VPtS2Se2 (space group C2/m) by rVV10 -> density of states N(E) averaged over approximately E_F ± 0.2 eV 0.426 states/eV per atom, spin polarisation in the vicinity of the Fermi level 67.31 %, largest on-site spin moment 1.130 Bohr magnetons
TaNb3CN3 (space group Pmm2), -0.5% uniaxial strain along [001] by rVV10 -> density of states N(E) averaged over approximately E_F ± 0.2 eV 0.371 states/eV per atom
Sr2CoWS6 (space group Fm-3m), at 4 GPa by rVV10 (remark: doubtful) -> density of states N(E) averaged over approximately E_F ± 0.2 eV 0.338 states/eV per atom, spin polarisation in the vicinity of the Fermi level 26.89 %
KMoAsCl2 (space group P-6m2) by LDA -> density of states N(E) averaged over approximately E_F ± 0.2 eV 0.303 states/eV per atom, spin polarisation in the vicinity of the Fermi level -34.85 %, largest on-site spin moment 1.032 Bohr magnetons
FeSe (space group P63/mmc) by r2SCAN+rVV10 -> density of states N(E) averaged over approximately E_F ± 0.2 eV 0.898 states/eV per atom, average Fermi velocity 3.073 10⁵ m/s, spin polarisation in the vicinity of the Fermi level -42.65 %, largest on-site spin moment 2.675 Bohr magnetons
WHfS4 (space group Cmmm) by LDA -> density of states N(E) averaged over approximately E_F ± 0.2 eV 0.660 states/eV per atom
VWS3Se (space group P3m1) by r2SCAN+rVV10 -> density of states N(E) averaged over approximately E_F ± 0.2 eV 0.186 states/eV per atom, spin polarisation in the vicinity of the Fermi level -61.40 %, largest on-site spin moment 0.965 Bohr magnetons
NbMoRuCo (space group Pmmm), +2.4% biaxial strain in the (001) plane, other dimensions held by LDA -> density of states N(E) averaged over approximately E_F ± 0.2 eV 1.199 states/eV per atom, average Fermi velocity 4.055 10⁵ m/s